DFT results

compound	symmetry	system	functional	remark	specific surface energy [J m-2]
LaSCl (lanthanum sulfide chloride)	R-3m	(0001)-oriented surface	r²SCAN+rVV10	-	0.1
Si3Te2O12	R-3	(01-15)-oriented surface	DFT (r2SCAN)	may be polar	1.3
Ba2Pd3PtTl2In2	Pm	(013)-oriented surface	DFT (r2SCAN)	-	0.7
CeHf3O8	P-1	(1-12) surface	DFT (r2SCAN)	-	1.1
Be2Sn3Se3S3Cl4	P-1	(001) surface	DFT (r2SCAN)	-	0.0
thallium hafnium sulfide TlHf2S4	Pnma	(001)-oriented surface	DFT (r2SCAN)	-	0.3
Zr2BN	R-3m	(01-18)-oriented surface	DFT (r2SCAN)	-	1.8
intermetallic Sc3HfOs8	P3m1	(10-11)-oriented surface	DFT (r2SCAN)	-	2.8
intermetallic ErPdGa2	Cmcm	(112)-oriented surface	DFT (r2SCAN)	-	1.4
sodium strontium samarium oxide NaSrSmO3	Imm2	(105)-oriented surface	DFT (r2SCAN)	may be polar	0.8
mercury niobium oxide Hg2Nb2O7	Ima2	(011)-oriented surface	DFT (r2SCAN)	perhaps lowered by a distortion	0.9
rhodium hafnium germanide Rh2HfGe	I4/mmm	(101)-oriented surface	DFT (r2SCAN)	-	1.9
Cs2WO4 (cesium tungstate)	Pnma	(111)-oriented surface	r²SCAN+rVV10	-	0.3
Gd3O4	P-3m1	(01-13) surface	DFT (r2SCAN)	-	0.9
AgSbO3 (silver antimonate)	C2/m	(001)-oriented surface	DFT (r2SCAN)	-	0.4
intermetallic Tm3Pt2Ga9	Immm	(121)-oriented surface	DFT (r2SCAN)	-	1.3